Simulation summary

1. Sr₂ZnGa in R3m: PET-OMat-S (machine-learned potential) (remark: without LO-TO splitting) highest-frequency Γ mode without LO–TO splitting 171 cm^-1
2. TiNi₂Si₆ in Immm: WC (remark: doubtful: it includes the strain energy of another functional's geometry) E_f -0.33 eV/atom
3. C₄H₉Cl₂F₃O₃PSeSb in P2₁/c, in the unit cell of C₄H₉Cl₂F₃O₃PSSb: HISS+SOC electron effective mass 1.78 m_e
4. CrMn2Ir3 in Amm2: r²SCAN (remark: doubtful: a missing or small moment may come from starting with too little spin, or none) mass per unit volume 16.28 g/cm³, average nearest-neighbor distance 2.557 angstrom, a-axis length 4.135 angstrom, b lattice parameter 2.657 angstrom, unit-cell parameter c 13.72 angstrom, average nearest-neighbor distance at the 12-coordinate Mn site 2.605 angstrom